DFT results

DFT (r2SCAN) predicts that Ag2GaBO4 (I-4) ((001) biaxial strain, ε∥ = +1.5%, ε⊥ = 0) has a lowest optical phonon at the zone centre (negative if imaginary) of 66.91 cm⁻¹.
SevenNet-0+D3(BJ) (machine-learned potential) gives Al2Se5 (C2/m) (uniaxially strained by -3% along [010]) a lowest optical phonon at the zone centre (negative if imaginary) of -103.6 cm⁻¹.
DFT-LDA gives In2GeF4 (I4/mmm) a lowest optical phonon at the zone centre (negative if imaginary) of -52.16 cm⁻¹.
DFT-LDA predicts that CsSnH2Br (Cm) has a lowest optical phonon at the zone centre (negative if imaginary) of 48.15 cm⁻¹.